Simulation summary

According to GGA-PBEsol, a Be dopant on a C site (Be(C)) in 4H-silicon carbide (4H polytype, quasi-cubic (k) C site, charge -2) has a Be–Si interatomic distance (3 closest Si neighbours) of 1.94 angstrom, a Be–Si stretching force constant for the 3 nearest Si neighbors of 14.5 eV/Å², a Be–Si distance (4th nearest Si atom) of 1.95 angstrom and a Be–Si stretching force constant for the 4th nearest Si atom of 13.7 eV/Å².